Simulation summary

r²SCAN run on BaLaMnN₄ (P2₁/m) finished: band center of the strongest IR absorption = 811 cm^-1, intensity of the strongest IR band = 1346 km/mol, infrared intensity sum = 5567 km/mol, max. polar LO freq. = 904 cm^-1
r²SCAN run on CdGa₄P₄S (R3m) finished: band center of the strongest IR absorption = 337 cm^-1, intensity of the strongest IR band = 1016 km/mol, infrared intensity sum = 3275 km/mol, max. polar LO freq. = 390 cm^-1
r²SCAN+rVV10 and r²SCAN run on Cs₂AgBiCl₆ double perovskite (Fm-3m) finished: band center of the strongest IR absorption = 212 cm^-1, intensity of the strongest IR band = 1504 km/mol, infrared intensity sum = 1946 km/mol, max. polar LO freq. = 262 cm^-1
r²SCAN run on ZrSnO4 (Cmmm) finished: band center of the strongest IR absorption = 339 cm^-1, intensity of the strongest IR band = 2287 km/mol, infrared intensity sum = 6650 km/mol, max. polar LO freq. = 751 cm^-1
r²SCAN+rVV10 and r²SCAN run on CdInBr3 (Pnma) finished: band center of the strongest IR absorption = 119 cm^-1, intensity of the strongest IR band = 104 km/mol, infrared intensity sum = 607 km/mol, max. polar LO freq. = 173 cm^-1
r²SCAN run on DySCl (P2₁/c) finished: band center of the strongest IR absorption = 238 cm^-1, intensity of the strongest IR band = 258 km/mol, infrared intensity sum = 982 km/mol, max. polar LO freq. = 352 cm^-1
r²SCAN run on SiO₂ (C222) finished: band center of the strongest IR absorption = 1084 cm^-1, intensity of the strongest IR band = 590 km/mol, infrared intensity sum = 2350 km/mol, max. polar LO freq. = 1277 cm^-1
r²SCAN run on KZnBe₃F₉ (P-6c2) finished: band center of the strongest IR absorption = 756 cm^-1, intensity of the strongest IR band = 1994 km/mol, infrared intensity sum = 5137 km/mol, max. polar LO freq. = 986 cm^-1
r²SCAN run on ZnTiTeO₆ (P-31c) finished: band center of the strongest IR absorption = 318 cm^-1, intensity of the strongest IR band = 3116 km/mol, infrared intensity sum = 8893 km/mol, max. polar LO freq. = 742 cm^-1
r²SCAN+rVV10 and r²SCAN run on Ag₂ScAlTe₄ (I-4) finished: band center of the strongest IR absorption = 298 cm^-1, intensity of the strongest IR band = 531 km/mol, infrared intensity sum = 1669 km/mol, max. polar LO freq. = 316 cm^-1
r²SCAN and PBEsol+U run on La₂Fe₂S₅ (Cmc2₁) finished: band center of the strongest IR absorption = 213 cm^-1, intensity of the strongest IR band = 780 km/mol, infrared intensity sum = 4585 km/mol
r²SCAN run on Ba₇Cl₂F₁₂ (P-6) finished: band center of the strongest IR absorption = 193 cm^-1, intensity of the strongest IR band = 981 km/mol, infrared intensity sum = 4621 km/mol, max. polar LO freq. = 355 cm^-1
r²SCAN+U and HSE06 run on Zn₂CoO₄ (P4₁22) finished: band center of the strongest IR absorption = 544 cm^-1, intensity of the strongest IR band = 1100 km/mol, infrared intensity sum = 4228 km/mol, max. polar LO freq. = 687 cm^-1
r²SCAN+rVV10 and r²SCAN run on Tl₃SbS₄ (P-1) finished: band center of the strongest IR absorption = 154 cm^-1, intensity of the strongest IR band = 377 km/mol, infrared intensity sum = 2492 km/mol, max. polar LO freq. = 382 cm^-1
r²SCAN run on rutile TiO₂ (P4₂/mnm) finished: band center of the strongest IR absorption = 87 cm^-1, intensity of the strongest IR band = 3825 km/mol, infrared intensity sum = 7469 km/mol, max. polar LO freq. = 793 cm^-1
r²SCAN run on Ba₂As₂O₇ (P-1) finished: band center of the strongest IR absorption = 709 cm^-1, intensity of the strongest IR band = 668 km/mol, infrared intensity sum = 5384 km/mol, max. polar LO freq. = 925 cm^-1
r²SCAN+rVV10 and HSE06 run on CuN₂F₂ (C2/m) finished: band center of the strongest IR absorption = 416 cm^-1, intensity of the strongest IR band = 324 km/mol, infrared intensity sum = 539 km/mol, max. polar LO freq. = 528 cm^-1
r²SCAN+U and HSE06 run on Sr₂SnVO₆ (P2₁/c) finished: band center of the strongest IR absorption = 271 cm^-1, intensity of the strongest IR band = 1302 km/mol, infrared intensity sum = 12121 km/mol, max. polar LO freq. = 782 cm^-1
r²SCAN run on SrGaPO (P6₃mc) finished: band center of the strongest IR absorption = 306 cm^-1, intensity of the strongest IR band = 1036 km/mol, infrared intensity sum = 2309 km/mol, max. polar LO freq. = 656 cm^-1
r²SCAN+rVV10 and r²SCAN run on SrSb2O4 (C2/m) finished: band center of the strongest IR absorption = 200 cm^-1, intensity of the strongest IR band = 2842 km/mol, infrared intensity sum = 5247 km/mol, max. polar LO freq. = 752 cm^-1
r²SCAN+rVV10 and r²SCAN run on AgInGeSe₄ (I-4) finished: band center of the strongest IR absorption = 279 cm^-1, intensity of the strongest IR band = 312 km/mol, infrared intensity sum = 1064 km/mol, max. polar LO freq. = 291 cm^-1
r²SCAN run on CaSi(PO₄)₂ (C2/m) finished: band center of the strongest IR absorption = 976 cm^-1, intensity of the strongest IR band = 1836 km/mol, infrared intensity sum = 9918 km/mol, max. polar LO freq. = 1269 cm^-1
r²SCAN run on 6H-RbZnF₃ finished: band center of the strongest IR absorption = 203 cm^-1, intensity of the strongest IR band = 255 km/mol, infrared intensity sum = 971 km/mol, max. polar LO freq. = 478 cm^-1
r²SCAN and HSE06 run on Sc₆IrO₁₂ (R-3) finished: band center of the strongest IR absorption = 463 cm^-1, intensity of the strongest IR band = 5732 km/mol, infrared intensity sum = 25494 km/mol, max. polar LO freq. = 770 cm^-1
r²SCAN run on BiCdS₂Br (C2/m) finished: band center of the strongest IR absorption = 107 cm^-1, intensity of the strongest IR band = 597 km/mol, infrared intensity sum = 2024 km/mol, max. polar LO freq. = 307 cm^-1
r²SCAN run on Pb₅Zr₃Ti₂O₁₅ (Cm) finished: band center of the strongest IR absorption = 263 cm^-1, intensity of the strongest IR band = 4749 km/mol, infrared intensity sum = 38204 km/mol, max. polar LO freq. = 804 cm^-1
r²SCAN run on NaBa₄CuO₄(CO₃)₂ (I-42m) finished: band center of the strongest IR absorption = 1418 cm^-1, intensity of the strongest IR band = 3069 km/mol, infrared intensity sum = 10674 km/mol, max. polar LO freq. = 1482 cm^-1
r²SCAN run on Ag₃AsS₄ (Pmn2₁) finished: band center of the strongest IR absorption = 358 cm^-1, intensity of the strongest IR band = 409 km/mol, infrared intensity sum = 1494 km/mol, max. polar LO freq. = 393 cm^-1
r²SCAN+rVV10 and r²SCAN run on Ag₃VTe₄ (P-43m) finished: band center of the strongest IR absorption = 258 cm^-1, intensity of the strongest IR band = 83.5 km/mol, infrared intensity sum = 171 km/mol, max. polar LO freq. = 259 cm^-1
r²SCAN+U and HSE06 run on Y₃MoO₆ (R-3) finished: band center of the strongest IR absorption = 347 cm^-1, intensity of the strongest IR band = 1505 km/mol, infrared intensity sum = 8105 km/mol, max. polar LO freq. = 645 cm^-1
r²SCAN and PBEsol+U run on PdPt₂F₉ (C2) finished: band center of the strongest IR absorption = 468 cm^-1, intensity of the strongest IR band = 1949 km/mol, infrared intensity sum = 6448 km/mol, max. polar LO freq. = 608 cm^-1
r²SCAN+rVV10 and r²SCAN run on BiSe₂ (C2/m) finished: band center of the strongest IR absorption = 60 cm^-1, intensity of the strongest IR band = 487 km/mol, infrared intensity sum = 938 km/mol, max. polar LO freq. = 197 cm^-1